* amorphous InGaZnO4, O atom (of a hydroxyl; neighbours Zn at 1.94 Å (which has 4 O), In at 2.14 Å (6 O), Zn at 2.14 Å (5 O); H at 0.986 Å; 0.99 Å from the defect) at interstitial H (charge +1; as a hydroxyl; nearest metals In at 2.4 Å, Zn at 2.5 Å, Zn at 2.6 Å, In at 2.6 Å and Ga at 2.7 Å): LAK ΔSCF on r²SCAN geometries (remark: a learned potential made the glass; without the cell's charged background, about 0.2 eV higher per unit of positive charge) ΔEB(O 1s) with respect to the pristine-film O average 1.77 eV
* reaction Ir(chd)* → Ir(cyclo[CH2CHCHCHCHCH])* + H* on Ir(211), chd: 1,3-cyclohexadiene: r²SCAN+rVV10//rev-vdW-DF2 (remark: this method puts whole depositions too far uphill) reaction energy with each species adsorbed separately -0.70 eV
* aqueous cleavage of the Si-Cl bond of Si(OSiH3)3-Cl (a cluster model of SiO2 with leftover Cl) by water (helped by HF), 3 further explicit waters, etchant at 1 mol/L, associative path: r²SCAN-D4/SMD//B3LYP-D4 (remark: this method missed its lab check) ΔG(separated reactants → reactant complex) at 25 °C 31.7 kJ mol⁻¹, ΔG_TS1 relative to the sum of the isolated reactants (Si–O bond making, T = 25 °C) 56.9 kJ mol⁻¹, free energy ΔG of the reaction intermediate referenced to infinitely separated reactants (adduct, 25 °C) 47.7 kJ mol⁻¹, G(product complex) − G(separated reactants) at 25 °C -12.8 kJ mol⁻¹
* amorphous In-Ga-Zn-O (In:Ga:Zn = 2:1:3), O atom (bonded to 2 In, 1 Ga and 1 Zn; 3.12 Å from the defect) at interstitial H (charge +1; as a hydroxyl; nearest metals Ga at 2.4 Å, In at 2.6 Å, In at 2.7 Å, In at 2.8 Å and In at 3.1 Å): LAK on r²SCAN geometries (remark: such values missed their lab check; a learned potential made the glass) ¹⁷O quadrupolar coupling constant C_Q -2.80 MHz
* Sc-doped layered hexagonal AlN (33.3% of cation sites, layers held flat), stress-free, one quasi-random Al32Sc16N48 cell: DFT (r2SCAN) cell length a 3.433 angstrom, lattice parameter c 4.289 angstrom
* gas-phase reaction [LuI3]2 → 2 LuI3: PBE0-D3(BJ) (remark: not checked against measurements) ΔH_diss at 298 K 203.8 kJ mol⁻¹, entropy of reaction, ΔS_rxn (T = 298 K, P = 1 bar) 183 J/(mol K)
* cubic Al in Fm-3m, cubic, pair of substitutional copper (replacing aluminum) and interstitial nitrogen atoms, 108-site supercell, 2.00 Å apart, sharing no host neighbours, N beside 3 Al: DFT (r2SCAN) relaxation volume difference ΔΩ_rel (pair minus sum of isolated defects) 1.2 Å3, largest shift in position of any host atom 0.10 angstrom, q_Bader(Cu) -0.87 e, d_min(Cu-Al) 2.56 angstrom, off-center displacement of Cu 0.31 angstrom, q_Bader(N) -2.20 e
* post-reactive complex for GaF3 + AlI3 → GaF2I + AlFI2 (ligand exchange, gas phase), singlet: ωB97X-D3(BJ) d(Al–F) for the bond formed by the reaction 1.65 angstrom, Mayer bond order (MBO) of the Al–F bond created during the reaction 1.15
* alpha-quartz SiO2, C_{Si}–C_{Si} complex, charge +1, spin 1/2, about C1 symmetry, nucleus: O with 2 Si at 1.60 to 1.61 Å, 2.6 Å from the atom with the most spin: PBEsol on HSE06 geometries isotropic ¹⁷O hyperfine constant A_iso -7.91 MHz, b(¹⁷O) in A∥ = a + 2b -5.25 MHz, CQ(¹⁷O) -4.91 MHz, atomic spin population (Voronoi partitioning) 0.030 electrons
* otherwise clean Si(001)-2×1, reaction I* + H* → HI(g) (recombinative desorption) at neighbouring atoms of two dimers in one row (Si-I and Si-H), 2.36 nm² cell: RPBE//r²SCAN+rVV10 (remark: r2SCAN+rVV10 missed its lab check on barriers; a bare dimer is flat rather than buckled in some state; no saddle was found; the reference surface relaxed to a lower form) activation energy 2.06 eV
* pristine Co(0001), C atom (in C3H7ClSi; bonded to 3 H and C) of reacted Si(nPr)Cl3 (split into C3H7ClSi (on Co) and 2 × Cl (on Co)), coverage 1.19 per nm²: RPBE ΔSCF on r²SCAN+rVV10 geometries (remark: its lab check passed, but had no case like this; other products may be lower; the hole is probably overscreened in this small cell; a charge-transfer final state, so the main line may lie higher) carbon 1s electron binding energy below the Fermi level after calibration against a single experimental peak 285.28 eV
* BOC(CF3)(CHC(CF3)(O)) adsorbed on Rh(111): rev-vdW-DF2 q_ads (Bader) -0.50 e, work function change upon adsorption at one adsorbate per 1.57 nm² 0.26 eV, upper end of the adsorbate's harmonic vibrational spectrum 3064 cm-1
* β-Ga2O3 in C2/m, monoclinic, Vac_{O}–Vac_{O} complex, charge +2, on the O site with 3 Ga at 1.84 to 1.94 Å, atom: O with 4 Ga at 1.93 to 2.10 Å, 2.5 Å from the defect: HSE06 ΔSCF on r²SCAN geometries (remark: such values missed their lab check) O 1s BE shift referenced to the same crystallographic site in the pristine host 1.07 eV, O 1s XPS chemical shift vs. the mean of all oxygen sites in the defect-free crystal 1.17 eV
* interstitial H in a stack of monoclinic HfO2(001) between Ti3AlC(001) electrodes, 5.4 Å from the electrode's outer plane at interface 1, in the monoclinic HfO2, 7.5×10¹³ per cm²: DFT (r2SCAN) (remark: one site in one model; only one void was searched; not checked against measurements) E_f(EF,electrode) relative to molecular H2 -0.09 eV
* decomposition of surface-bound CH3C(N)CH2O to surface-bound CH3C(CH2)N and oxygen adatom on Cu(111): RPBE//rev-vdW-DF2 activation energy (Ea) relative to the adsorbed reactant state 1.23 eV
* the aqueous equilibrium [ReO3Cl(H2O)2] + Cl⁻ + H⁺ ⇌ [ReO2Cl2(OH)(H2O)] + H2O: LC-ωPBE-D3(BJ)/SMD//B3LYP-D4 with no outer waters and a literature proton hydration energy (remark: not checked against measurements, and ωB97M-V/SMD's mean absolute error on binding constants is 8.1 log units) decadic logarithm of Keq at 25 °C -2.7
* bare W(110) surface, reaction benzaldehyde → C7H5O* + H* (by C-H scission), 1.13 nm² cell: rev-vdW-DF2//r²SCAN+rVV10 (remark: not checked against measurements) ΔE_rxn (separated reactants → adsorbed products, surface annealed) -4.61 eV
* 3C-SiC in F-43m, Pt on C's site, neutral, 1e20 defects/cm³: HSE06 (partly with r²SCAN force constants) + T-matrix and Boltzmann transport (remark: the same calculation in r2SCAN missed its lab check; from a small supercell, whose images affect the defect strongly) lattice thermal conductivity at 300 K with defect scattering from the mass difference only 168 W/(m K), lattice thermal conductivity κL at 300 K including only the force-constant perturbation of the defect 285 W/(m K)
* gaseous MoCl4(PMe3), name: tetrachloro(trimethylphosphine)molybdenum: ωB97M-V without VV10//ωB97X-D3(BJ) magnitude of the dipole moment 7.45 D
* 5-layer stack of WS2 in AbA BcB CbC AcA CbC stacking, sites lettered from the bottom, anions in capitals: rev-vdW-DF2 (remark: not checked against measurements) mean electrostatic potential at the atomic positions in layer 2 referenced to that in layer 1 (bottom layer counted first) -52.4 mV, mean electrostatic potential at the atomic positions in layer 3 referenced to that in layer 2 (bottom layer counted first) 0.1 mV, mean electrostatic potential at the atomic positions in layer 4 referenced to that in layer 3 (bottom layer counted first) 60.8 mV, mean electrostatic potential at the atomic positions in layer 5 referenced to that in layer 4 (bottom layer counted first) -68.5 mV
* the first transition state in the aqueous cleavage of the Ti-N bond of Ti(OH)3-NHTi(OH)3 (a cluster model of the oxidised surface of a nitride of Ti) by HO2⁻ (keeping its O-O bond), 3 further explicit waters, etchant at 1 mol/L, a path on which the metal first binds the new group; at this point: Ti-O forms: B3LYP-D4/C-PCM d(Ti–N) for the bond to the leaving group 2.083 angstrom, magnitude of the imaginary vibrational frequency 62 cm-1, incipient Ti–O bond length 3.183 angstrom, angle between the forming bond and the leaving-group bond 163 °
* fluorinated In2O3(111) surface of the bixbyite phase at a F coverage of 3.4 nm⁻², reaction In* + F* + SiI4(g) → InI* + SiFI3(g) at a top In atom (originally bonded to 3 O and 3 F), 1.78 nm² cell: RPBE//r²SCAN+rVV10 (remark: not checked against measurements) reaction energy of the ligand uptake step -0.80 eV
* an isolated pair of neutral Kr and Xe atoms, lowest electronic state found, head-on collision, by centre-of-mass energy: scalar-relativistic LDA (remark: the same calculation in r2SCAN missed its lab check on noble gases' repulsion below 80 eV) r_min at 1000 eV 0.695 angstrom, r_min at 3000 eV 0.4868 angstrom
* a parallel bilayer of MoS2 sliding from AbA BcB to AbA CaC stacking, under a vertical pressure of 0.5 GPa, sites lettered from the bottom, anions in capitals: DFT (LDA) (remark: not checked against measurements) shear domain wall energy γDW from the Frenkel-Kontorova model 1.200 eV/nm, tensile domain wall energy (Frenkel-Kontorova model) 1.932 eV/nm, domain wall width w_tensile (FK model) 5.18 nm
* amorphous Si3N4, surface groups: 4.3 NH2/nm² + 4.3 NH/nm², tetrakis(dimethylamido)hafnium adsorbed on a full inhibitor layer of pivalic acid (bound by tBuCOOH + NH2* → C5H9O2* + NH3; 3.4 per nm²), less one molecule per cell,, 1.16 nm² cell: transition-state theory on rev-vdW-DF2//r²SCAN+rVV10 (remark: not checked against measurements; one patch of a glass that a learned potential made; the slab has a lower form; with estimated vibrations) log10(k_des/s⁻¹) for molecular desorption at 150 °C 11.9
* SiHCl3 on the (111) surface of molybdenum: detailed balance with unit sticking on rev-vdW-DF2 (remark: this method missed its lab check on binding energies; some starts fell apart, so it may be short-lived) log10 of the thermal desorption rate constant k_des in s⁻¹ at 200 °C 8.5, log10 of the thermal desorption rate constant k_des in s⁻¹ at 300 °C 9.7, log10 of the thermal desorption rate constant k_des in s⁻¹ at 400 °C 10.5
* free pair of neutral copper and rhodium atoms, lowest electronic state found, relative to the separate atoms: scalar-relativistic Hartree-Fock (remark: not checked against measurements) potential energy of interaction with the atoms 2.2 Å apart 0.402 eV
* charge-compensated Ga-doped tetragonal Hf0.5Zr0.5O2 (P42/nmc) with Ga on 6.25% of cation sites and vacancies on 1.56% of O sites, clamped to the polar phase's (111) plane at -1% biaxial strain, in its own lowest orientation, one quasi-random Hf15Zr15Ga2O63 cell: r²SCAN+rVV10 (remark: the tetragonal cell is distorted, and is tetragonal only on average) average transverse effective charge Z*T of Ga 3.33 e, average transverse effective charge Z*T of Hf 5.21 e, average transverse effective charge Z*T of Zr 5.34 e, average transverse effective charge Z*T of O -2.62 e
* gaseous TaF⁺, quartet, cation of: tantalum monofluoride: r²SCAN-D4//ωB97X-D3(BJ) (remark: the doublet is spin-contaminated, so the true gap may differ much) electronic spin-state splitting E_doublet − E_quartet 0.31 eV
* N in place of one Ru atom 4.6 Å below the Ru(10-10) surface, N relaxes off the site: r²SCAN+rVV10 on rescaled rev-vdW-DF2 geometries (remark: the same calculation in rev-vdW-DF2 missed its lab check on pure metals) reaction energy of N-for-Ru substitution by NH3 gas, with 3/2 H2(g) and solid Ru as by-products 4.27 eV
* CH adsorbed on IrSi(011) with Si termination (axes b < a < c), 1.57 nm² cell: RPBE//rev-vdW-DF2 (remark: not checked against measurements; the surface itself rearranges) adlayer formation energy per adsorbate at 7.6/nm², with gaseous CH4 and H2 as reference states 2.09 eV, adlayer formation energy per adsorbate at 10.2/nm², with gaseous CH4 and H2 as reference states 2.23 eV, adlayer formation energy per adsorbate at 10.8/nm², with gaseous CH4 and H2 as reference states 2.32 eV, adlayer formation energy per adsorbate at 11.4/nm², with gaseous CH4 and H2 as reference states 2.37 eV, adlayer formation energy per adsorbate at 12.1/nm², with gaseous CH4 and H2 as reference states 2.42 eV, adlayer formation energy per adsorbate at 12.7/nm², with gaseous CH4 and H2 as reference states 2.51 eV
* pseudomorphic Hf on Ti(0001): r²SCAN+rVV10 biaxial misfit strain relative to the film's own hcp (0001) plane (tensile positive) -8.1 %